We ran r2SCAN+rVV10 on the reaction ZnCl2(N2H4)* + N2H4(g) → ZnCl2(N2H4)2* at a top Zn atom (originally bonded to 3 O) on ZnO(10-10) (wurtzite, P6_3mc, bare surface) (1.34 nm² supercell) (remark: not checked against measurements; a state may be metastable; the last uptake includes an O atom's return to its site) and found that its energy of reaction for ligand uptake is -0.85 eV.

We ran r2SCAN + a Boltzmann size-effect model on cubic Laves phase LuAl2 [Fd-3m, #227] (J ⟂ [110] within the (001) surface plane, single crystal, Fuchs-Sondheimer-type diffuse surfaces with p = 0) (remark: not checked against measurements; its bulk resistivity comes from a calculation that missed its lab check) and found that its thin-film resistivity at 295 K and 5 nm thickness is 33.0 μΩ cm, its thin-film resistivity at 295 K and 10 nm thickness is 27.0 μΩ cm and its thin-film resistivity at 295 K and 20 nm thickness is 23.7 μΩ cm.

We ran DFT (r2SCAN) on the (102) twin boundary in MnP-type NiSi and found that its site-to-nucleus distance of the largest interstitial site is 2.14 Å.

We ran rev-vdW-DF2//r2SCAN+rVV10 on NH2 adsorbed on chlorinated rutile TiO2(110), with 2.6 terminal Cl and 2.6 bridging Cl per nm² (coverage 0.87 per nm², intact) (remark: not checked against measurements; depends on the slab's thickness) and found that its E_slab+ads − E_slab − E_ads,free is -1.47 eV.

We ran optB88-vdW//rev-vdW-DF2 on cyclo[C(CH2CH3)CH2CH2CH2CH2CH] adsorbed on Mo(321) (remark: the same calculation in rev-vdW-DF2 missed its lab check on binding energies) and found that its free energy of adsorption with harmonic vibrational contributions at 200 °C and 10 Pa is -0.55 eV, its free energy of adsorption with harmonic vibrational contributions at 300 °C and 10 Pa is -0.25 eV and its free energy of adsorption with harmonic vibrational contributions at 400 °C and 10 Pa is 0.04 eV.

We ran DD-RSH-CAM on Si incorporated on the N sublattice (Si(N)) in ordered In0.125Al0.875N [Cm, #8] (ordered alloy, Wyckoff position 2a, coordinated by 4 Al at an average distance of 1.94 Å) (remark: a further charge may be stable; this method missed its lab check) and found that its most positive thermodynamically stable charge state is 5 e and its minimum stable charge state is -1 e.

When a Br atom (in BBr2; bonded to B, and to Cu of the surface) of reacted BBr3 (split into BBr2 (on Cu) and Br (on Cu)) on adsorbate-free Cu(111) (surface concentration Γ = 1.14 nm⁻²) is calculated with r2SCAN+rVV10 (remark: other products may be lower), the Br-B bond distance is 2.02 Å, the adsorbate–surface Br–Cu bond length is 2.84 Å and the vertical distance above the highest heavy atom of the adsorbate-free surface is 2.6 Å.

When the non-polar Pbcn phase of HfO2 (epitaxially strained to the (101) plane of the polar phase at +2% biaxial strain, in its own lowest-energy orientation) is calculated with DFT-PBEsol (remark: not checked against measurements), the calculated bandgap is 4.96 eV.

We ran transition-state theory on r2SCAN+rVV10 on the reaction O-H* + Ru(acac)3 → O-Ru(acac)2* + Hacac (Ru(acac)3 = tris(acetylacetonato)ruthenium) at a full inhibitor layer of bis(dimethylamino)dimethylsilane (bound by SiMe2(NMe2)2 + H* → SiC4H12N* + C2H7N; 2.1 per nm²), less one molecule per cell, on amorphous SiO2 film surface with an areal OH density of 4.1/nm² (1.45 nm² surface unit cell, gas-phase pressure of 10 Pa) (remark: not checked against measurements; one patch of a glass that a learned potential made; the reference layer relaxed to a lower form; the slab has a lower form; with estimated vibrations) and found that its base-10 logarithm of the product desorption rate constant in s⁻¹ at 250 °C is 6.8 and its log10 of the reaction probability at 250 °C is -11.2.

When an adlayer of atomic Si on Ni-terminated δ-Ni2Si(100) (axes b < a < c) (1.05 nm² cell) is calculated with optB88-vdW//rev-vdW-DF2 (remark: not checked against measurements; the surface itself rearranges; at best metastable in rev-vdW-DF2), the E_f per adsorbate at 21.0 nm⁻² (average, referenced to SiH4(g) and H2(g)) is 0.01 eV.

We ran harmonic transition-state theory on r2SCAN+rVV10//rev-vdW-DF2 on the reaction Ir(acac)3* → Ir(CH3C(O)CC(CH3)O)(acac)2* + H* on Ir(111) precovered with 1.2 acac per nm² (1.61 nm² cell, acac: acetylacetonate) (remark: the same calculation in rev-vdW-DF2 missed its lab check on clean surfaces' barriers; any barrier to entering the layer is left out; may be too fast, as any rise to the separated fragments isn't counted) and found that its log10(sr) at 300 °C, with sr the reactive sticking coefficient without blocking by the layer is 0.0.

We ran hybrid DFT (HSE06) on Mn incorporated on the Hf sublattice (Mn(Hf)) in ordered Hf0.5Zr0.5O2 [Pc, #7] (total magnetic moment 3 μB for q = 0 and 4 μB for q = -1) (remark: the host also self-traps holes; such barriers missed their lab check, and real ones can be far lower) and found that its Eb,p (classical, CC diagram, q = -1 before capture) is 0.08 eV and its ΔEb for h⁺ capture (Marcus), initial charge state -1 is 0.02 eV.

When AlN (wurtzite), Li content 12.5% and Si content 25% of cation sites (zero stress, single Al30Si12Li6N48 SQS, monodomain state) is calculated with r2SCAN+rVV10 (remark: not checked against measurements), the elastic tensor component C11 is 370 GPa, the elastic tensor component C12 is 121 GPa, the elastic tensor component C13 is 98 GPa, the elastic tensor component C33 is 356 GPa and the elastic tensor component C44 is 115 GPa.

We ran LAK on r2SCAN geometries on an In atom (bonded to 4 O; to 5 O without the defect; 1.77 Å from the defect) at an O vacancy holding one H (charge -1; as H on metal; the missing O was bonded to 1 In and 3 Zn; nearest metals In at 1.6 Å, In at 1.8 Å, Zn at 2.0 Å, Zn at 3.6 Å and In at 3.9 Å) in amorphous InGaZnO4 (cooled at 270 K/ps) (remark: such values missed their lab check, which had only other elements; a learned potential made the glass; metals trap two of the electrons, and in HSE06 such forms are almost never as stable as charge +1; includes a lasting rearrangement of the glass) and found that its ¹¹⁵In quadrupolar coupling constant C_Q is -208 MHz.

When the reaction Si-H* + SiCl4 → Si-Cl* + SiHCl3 on Si(110) at 1 ML H coverage (one H on every top-layer Si) (surface cell area 1.25 nm²) is calculated with r2SCAN+rVV10, the Si–Cl separation at the saddle point for the bond that forms is 2.57 Å, the Si–H separation at the saddle point for the bond that forms is 1.68 Å, the dTS(Si–H) of the bond cleaved in the reaction is 1.69 Å, the dTS(Si–Cl) of the bond cleaved in the reaction is 2.17 Å, the minimum possible magnitude of the transition state's imaginary frequency is 158 1/cm and the zero-point energy of the transition state less that of the separated reactants is 0.01 eV.

When Ca-doped tetragonal (P42/nmc) Hf0.5Zr0.5O2 with Ca on 3.12% of cation sites and compensating vacancies on 1.56% of O sites (in-plane cell vectors of the polar phase's (111) plane scaled by +1% biaxial strain, own orientation of lowest energy, one special quasi-random Zr16Hf15CaO63 cell) is calculated with HSE06 on r2SCAN+rVV10 geometries (remark: the same calculation in r2SCAN+rVV10 missed its lab check), the relative energy with respect to the ferroelectric Pca2_1 film is 32.6 meV per formula unit.